DFT results

Crystal, Space group, Case, Theory, Remark, Result
plutonium iridium silicide (PuIr2Si2), "P4/nmm, no. 129", +2.25% axial strain along [110] at fixed cross-section, r2SCAN, not the ground state, N(E) within ~0.2 eV of E_F 0.748 states/eV per atom; spin polarization P close to the Fermi level 34.86 %; largest atomic spin magnetic moment 4.860 μB; total energy per atom referenced to zero strain 7.231 meV/atom; uniaxial normal stress (compression negative) 5.797 GPa
hafnium gallium nitride (Hf2GaN), "R3m, no. 160", using the Hf2AlN cell parameters, r2SCAN, -, N(E) within ~0.2 eV of E_F 0.332 states/eV per atom; Fermi velocity averaged over the Fermi surface 5.305 10⁵ m/s
MoSi2-type Cr2Al, -, uniaxial [100] strain of +2%, MS-B86bl, -, N(E) within ~0.2 eV of E_F 0.778 states/eV per atom; Fermi velocity averaged over the Fermi surface 3.007 10⁵ m/s
Ta3Mo2CN4, "P3m1, no. 156", -, r2SCAN, -, N(E) within ~0.2 eV of E_F 0.216 states/eV per atom; isotropic shear modulus μ (Hill approximation) 235.7 GPa; VRH-averaged elastic modulus E 579.6 GPa; elastic modulus C11 662.5 GPa; elastic modulus C12 195.3 GPa; elastic modulus C13 170.2 GPa